Calculated properties

When CdSeTeZn (space group Cc, no. 9) is calculated with DFT (LDA), the computed VBM–CBM gap is 0.61 eV.
When RaCd2Sb2 (space group P-3m1) is calculated with DFT-HSE06, the computed VBM–CBM gap is 0.45 eV.
When LiBiS2 (space group R-3m) is calculated with GW (G0W0 from PBE), the computed VBM–CBM gap is 1.98 eV.
When Ba<sub>2</sub>CaMgSe<sub>4</sub> (space group P2/m, no. 10) is calculated with HISS, the computed VBM–CBM gap is 2.96 eV.
When Ge<sub>2</sub>MgYZn (space group P3m1, no. 156) is calculated with DFT-PBEsol, the computed VBM–CBM gap is 0.00 eV.
When FMgO<sub>2</sub>Sb (space group P2<sub>1</sub>/m, no. 11) (under uniaxial strain of +2% in the [001] direction, other dimensions fixed) is calculated with r2SCANh, the computed VBM–CBM gap is 4.44 eV.
We ran DFT-HSE06 on AlHfSi (space group Fdd2, no. 43) and found that its computed VBM–CBM gap is 0.00 eV.
When Al<sub>2</sub>Bi<sub>2</sub>GaP (space group Imm2, no. 44) (in the unit cell of GaAl<sub>2</sub>PSb<sub>2</sub>) is calculated with TM, the computed VBM–CBM gap is 0.00 eV.
We ran DFT-HSE06 on Al<sub>2</sub>Ta<sub>3</sub>Zr (space group Fmm2, no. 42) and found that its computed VBM–CBM gap is 0.00 eV.
We ran DFT (LDA) on HgMg<sub>3</sub>SSe<sub>3</sub> (space group Amm2, no. 38) and found that its computed VBM–CBM gap is 1.38 eV.
When Sr2NH (space group P-3m1) (on the lattice of Ba2NH) is calculated with DD-r2SCANH, the computed VBM–CBM gap is 2.95 eV.
We ran DFT (LDA) on Al<sub>4</sub>CoPtRh<sub>2</sub> (space group R-3m, no. 166) and found that its computed VBM–CBM gap is 0.00 eV.
When LaPtScSi<sub>2</sub> (space group I-4m2, no. 119) is calculated with HSE12s+SOC, the computed VBM–CBM gap is 0.00 eV.
When Mg<sub>2</sub>STe (space group I-42d, no. 122) is calculated with DFT-HSE06, the computed VBM–CBM gap is 3.35 eV.
When HfLi<sub>2</sub>O<sub>3</sub> (space group C2/m, no. 12) is calculated with DFT-PBEsol, the computed VBM–CBM gap is 4.52 eV.
We ran DFT-HSE06 on Cd<sub>2</sub>Hg<sub>3</sub>Te<sub>5</sub> (space group R3m, no. 160) and found that its computed VBM–CBM gap is 0.39 eV.